{"compound": "2-MnP4", "space_group": "P-1", "method": "PBEsol", "calculated E_g (direct) [eV]": 0.60, "measured": "MnP4 (monoclinic 8-layer (8L), C2/c): band gap 0.28 eV (single crystal, thermal gap, twice the resistivity activation energy, resistivity vs temperature)"}